formula, space group, system, theory, remark, result
4H-SiC, P63mc, "B on Si's site, 4H polytype, charge -1, C3v symmetry, local vibrational mode: the 2nd highest of 3, 2-fold degenerate, in a phonon gap", DFT (r2SCAN), "its lab check passed, but had no case like this", harmonic frequency ω 668 cm^-1; harmonic local-mode frequency with boron-10 substituted for the defect's boron-11 atom 674 cm^-1
β-Si3N4(0001) with 6.0 NH2/nm² and 6.0 NH/nm², -, "band of the scissor of NH2 bonded to Si (one mode per cell) at the reacting site after the step N-HfCl3* + NH3 → N-HfCl2(NH2)* + HCl (earlier: HfCl4 binds at N-H and loses Cl as HCl), lateral cell size 1.5 nm²", DFT-PBEsol, such values missed their lab check in r2SCAN+rVV10; the product may have lower forms, harmonic frequency ω 1536 cm^-1
"hydroxylated monoclinic HfO2(-111), with 2.3 terminal OH and 2.3 bridging OH per nm²", -, "band of the skeletal bend at Hf bonded to five O (mixed with the Hf-O stretch of O bonded to two Hf; skeletal bend at Hf bonded to seven O; the higher in wavenumber of 2 such; one mode per cell) at the reacting site after the step O-H* + Hf(OMe)4 → O-Hf(OMe)3* + MeOH, 1.3 nm² cell", r²SCAN+rVV10, such values missed their lab check in r2SCAN+rVV10; the product may have lower forms, harmonic frequency ω 547 cm^-1; harmonic wavenumber after deuteration (H → D) 534 cm^-1
Ge(100)-(2×1) with the dangling bond of each dimer atom saturated by H, -, "band of the C-H stretch of CH3 bonded to N (the lower in wavenumber of 2 such; 2 modes per cell) at the reacting site after the step Ge-H* + SiMe3(NMe2) → Ge-NMe2* + SiHMe3, lateral cell size 1.3 nm²", r²SCAN+rVV10, the product may have lower forms, mean harmonic wavenumber weighted by IR intensity 2908 cm^-1; anharmonic frequency (Morse estimate) 2777 cm^-1; harmonic wavenumber after deuteration (H → D) 2098 cm^-1
alpha-Al2O3, R-3c, "C on Al's site next to Zn on Al's site, charge +2, C1 symmetry, local vibrational mode: the highest of 3, mainly a stretch of O-C", DFT (r2SCAN), "its lab check passed, but had no case like this", harmonic frequency ω 1439 cm^-1; harmonic LVM frequency (defect carbon as ¹³C instead of ¹²C) 1397 cm^-1; harmonic LVM frequency with one ¹⁶O located 1.28 Å from the defect C replaced by ¹⁸O 1424 cm^-1
(101)-oriented alpha-cristobalite SiO2 with 4.9 Q3 Si-OH surface sites per nm², -, "band of the O-H stretch of hydrogen-bonded OH bonded to Si (the higher in wavenumber of 2 such; one mode per cell) at the reacting site after the step O-H* + Hf(MeCp)2Me(OMe) → O-Hf(MeCp)2(OMe)* + CH4, lateral cell size 1.6 nm²", rev-vdW-DF2, such values missed their lab check in r2SCAN+rVV10; the product may have lower forms, harmonic frequency ω 3378 cm^-1
diamond cubic Si, Fd-3m, "Te on Si's site next to interstitial O, charge 0, Cs symmetry, local vibrational mode: the 2nd highest of 2, mostly of atoms other than the defect's O", DFT (r2SCAN), a nearby empty level may soften the modes too much, "harmonic frequency ω 633 cm^-1; harmonic mode frequency ω (64-site supercell, Brillouin zone sampled at one point) 643 cm^-1; ω_harm (¹⁶O→¹⁸O at defect O) 631 cm^-1"
monoclinic ZrO2, -, "defect pair of carbon at the oxygen position and carbon at the oxygen position, charge -2, at a 4-fold site of O and a 3-fold site of O, C1 symmetry, local vibrational mode: the only one, mainly a stretch of C-C", PBEsol at r²SCAN's lattice, "its lab check passed, but had no case like this", harmonic frequency ω 1009 cm^-1
clean GaN(10-10), -, "band of the Ga-O stretch of OH bonded to Ga (one mode per cell) at the reacting site after the step H2O(g) → OH* + H* (at two bonded surface atoms (bare Ga and bare N)), 1.3 nm² cell", rev-vdW-DF2, the product may have lower forms, harmonic frequency ω 634 cm^-1
"amorphous Si2N2O with surface NH2 (1.7 nm⁻²), OH (3.4 nm⁻²) and NH (3.4 nm⁻²)", -, "band of the rock of NH2 bonded to Si (mixed with the bend of OH bonded to Si; the lower in wavenumber of 2 such; one mode per cell), lateral cell size 1.2 nm²", rev-vdW-DF2, "such values missed their lab check in r2SCAN+rVV10; one small patch, and a learned potential made the glass", harmonic frequency ω 834 cm^-1
Si0.5Ge0.5(100)-(2×1):H (one H bonded to each dimer atom), -, "band of the antisymmetric N-C stretch of CH3 bonded to N (mixed with the skeletal bend at Hf bonded to three N and Si; rock of CH3 bonded to N; 3 modes per cell) at the reacting site after the step Si-H* + Hf(NMe2)4 → Si-Hf(NMe2)3* + HNMe2, lateral cell size 1.2 nm²", rev-vdW-DF2, one random arrangement of the alloy; the product may have lower forms, mean harmonic wavenumber weighted by IR intensity 1155 cm^-1
gaseous P(O)H, -, name: hydridooxophosphorus, ωB97X-D3(BJ), -, "ω_1 (harmonic, 3 modes in ascending order) 1022 cm^-1; ω_2 (harmonic, 3 modes in ascending order) 1272 cm^-1; ω_3 (harmonic, 3 modes in ascending order) 2181 cm^-1"
clean Co(0001), -, "gain peak (mostly the antisymmetric deformation of CH3 bonded to C) in the infrared difference spectrum (after less before, reacting groups only, field normal to the surface, 20 cm-1 line width) of the step EtSH → SEt* + H* (EtSH dissociates at a bond to H), lateral cell size 0.8 nm²", r²SCAN+rVV10, such values missed their lab check in r2SCAN+rVV10; the product may have lower forms, harmonic frequency ω 1468 cm^-1
clean Al(111), -, "band of the Al-Cl stretch of Cl bonded to Al and Mo (mixed with the motion of the slab's own bonds; 3 modes per cell) at the reacting site after the step MoOCl4 → MoOCl3* + Cl*, lateral cell size 1.1 nm²", rev-vdW-DF2, such values missed their lab check in r2SCAN+rVV10; the product may have lower forms, mean harmonic wavenumber weighted by IR intensity 305 cm^-1
cubic In2O3, -, "defect pair of hydrogen in an interstitial position and an oxygen-site vacancy, charge +1, C1 symmetry, local vibrational mode: the highest of 3", PBEsol at r²SCAN's lattice, the H fills the vacancy, harmonic frequency ω 1022 cm^-1
HfZrO4, "Pc, no. 7", "defect pair of hydrogen in an interstitial position and an oxygen-site vacancy, polar orthorhombic phase, Hf and Zr in alternate (001) planes, charge +1, at a 3-fold site of O, C1 symmetry, local vibrational mode: the 3rd highest of 3", HSE06 at r²SCAN's lattice, the H fills the vacancy; the structure may be metastable in r2SCAN; may lie within the host's longitudinal optical band, harmonic frequency ω 802 cm^-1